HSE06 run on Pb2CdWO6 (No. 146) finished: calculated min. direct gap = 3.72 eV
HSE06 run on KClF2 (R-3m) finished: calculated min. direct gap = 5.81 eV, calculated density = 2.52 g/cm3, ΔE vs. competing phases = 49 meV atom⁻¹